Calculated properties

Within r²SCAN+rVV10, a shorted FeCAP made of (001)-oriented Pca21 Hf0.5Zr0.5O2 and W(110) electrodes (8 cation planes thick, ordered alloy, bcc W strained to fit the film, abrupt single-domain model, polarization counted from cubic fluorite, with 1/2 N added for each outermost cation at its top interface, polarized toward the top interface, at the interface that the polarization points toward) (remark: not checked against measurements) is found to have a maximum height of the film's O atoms above its outermost cation plane of 1.03 Å. Within r²SCAN+rVV10, a shorted FeCAP made of (001)-oriented Pca21 Hf0.5Zr0.5O2 and Mo(110) electrodes (8 cation planes thick, ordered alloy, bcc Mo strained to fit the film, abrupt single-domain model, polarization counted from cubic fluorite, with 1/2 O removed and 1/2 N added for each outermost cation at its top interface, polarized away from the top interface, at the interface that the polarization points away from) (remark: not checked against measurements) is found to have a maximum height of the film's O atoms above its outermost cation plane of 1.53 Å.